Simulation summary

formula; symmetry; theory; shear modulus [GPa]; E-modulus [GPa]
monoclinic Zr5ScN8; #12; DFT-r2SCAN; 102; 257
orthorhombic Ag3Pd; #65; DFT-r2SCAN; 36; 98